{"formula": "bulk Si (Fd-3m) containing Mg_Si defects at a site fraction of 1.56% (7.7×10²⁰ cm⁻³)", "case": "periodic neutral impurities, r2SCAN lattice of the undoped host, spin-orbit coupling neglected", "xc": "TASK on r²SCAN geometries", "remark": "not checked against measurements; its carriers are neither clearly free nor bound", "M_tot per dopant [Bohr magnetons]": 1.76, "local magnetization on Mg [Bohr magnetons]": 0.05, "spin moment on the atoms adjacent to Mg [Bohr magnetons]": 0.37}